Calculated properties

[LAK with a full core hole on r2SCAN geometries] am-InGaZnO4, O atom (neighbours Ga at 1.89 Å (which has 4 O), Ga at 1.90 Å (5 O), In at 2.08 Å (6 O)), melt-quench model no. 2, without defects, 1 eV smearing, energy calibration from the experimental ZnO peak position (remark: such values missed their lab check; a learned potential made the glass): rising-edge energy at 0.25 Mb in the O K-edge absorption spectrum = 532.27 eV, absorption-weighted mean photon energy ⟨E⟩ at the O K edge from 528 to 548 eV = 538.85 eV, position of the 1st of 3 absorption peaks at the O K edge = 533.8 eV, O K-edge absorption peak energy (2nd of 3 peaks) = 536.8 eV, energy of the 3rd of 3 absorption maxima at the oxygen K edge = 540.1 eV